Relaxed structures from a DFT study of the gas-phase protolysis ZnCl2 + (CH3)2NNH2 → Zn(CH3N(CH3)NH)Cl + HCl

They can include metastable forms and fragments. Learned potentials proposed many of the starting structures.

A free molecule (2 C, 1 Cl, 7 H, 2 N and 1 Zn atoms, singlet), relaxed in ωB97X-D3(BJ):
13
pbc="F F F"
Zn -2.053 0.492 0.478
C 1.104 0.102 0.978
H 1.071 -0.386 1.96
H 2.151 0.275 0.689
H 0.607 1.101 1.067
N 0.446 -0.733 -0.005
C 0.534 -0.155 -1.335
H 0.04 -0.816 -2.062
H 1.587 -0.031 -1.63
H 0.034 0.844 -1.38
N -0.896 -0.929 0.395
H -1.215 -1.834 0.083
Cl -3.407 2.071 0.762

The reactants' complex (2 C, 2 Cl, 8 H, 2 N and 1 Zn atoms, singlet), relaxed in ωB97X-D3(BJ):
15
pbc="F F F"
Zn 1.745 -0.771 -0.663
Cl 1.983 -2.562 0.518
Cl 2.687 0.599 -2.01
C -0.667 0.94 -1.004
H -0.754 0.48 -1.996
H 0.034 1.783 -1.059
H -1.659 1.297 -0.677
N -0.146 -0.062 -0.06
C 0.007 0.505 1.292
H -0.967 0.855 1.678
H 0.413 -0.267 1.96
H 0.704 1.356 1.255
N -1.015 -1.198 -0.077
H -1.848 -0.989 0.472
H -0.518 -1.966 0.37
